At the DFT (PBE) level, PdNi3GeSi3 (Pm) (at 12 GPa) shows a longest distance from Pd to its first shell of neighbours of 2.753 Å and a change in volume of -6.509 %.
At the rev-vdW-DF2 level, monoclinic HfPdSe4 (No. 10) (biaxially strained by -1.5% in the (100) plane) shows a longest distance from Pd to its first shell of neighbours of 2.610 Å and a strain normal to the (100) plane of 1.865 %.
According to DFT (PBEsol), PdRuCo8 (P2/m) (-3% biaxial strain in the (010) plane) has a longest distance from Pd to its first shell of neighbours of 2.589 Å and a strain normal to the (010) plane of 2.334 %.
At the DFT (PBEsol) level, monoclinic PtPdAu2 (No. 10) (+1.5% [100] uniaxial strain) shows a longest distance from Pd to its first shell of neighbours of 2.845 Å and a mean transverse strain of -0.530 %.
According to DFT (PBEsol), PtPdNi2 (C2/m) (-1% uniaxial strain along [100]) has a longest distance from Pd to its first shell of neighbours of 2.674 Å and a mean transverse strain of 0.290 %.
According to DFT (PBEsol), monoclinic Fe3PdNi2 (No. 12) (biaxially strained by +2% in the (001) plane) has a longest distance from Pd to its first shell of neighbours of 2.638 Å and a strain normal to the (001) plane of -1.661 %.
At the r2SCAN meta-GGA level, PdNiGeSi (Pm) (-1% uniaxial strain along [100]) shows a longest distance from Pd to its first shell of neighbours of 2.971 Å and a mean transverse strain of 0.378 %.
According to DFT (PBEsol), monoclinic PdNi7 (No. 10) (biaxially strained by +3% in the (001) plane) has a longest distance from Pd to its first shell of neighbours of 2.592 Å and a strain normal to the (001) plane of -1.939 %.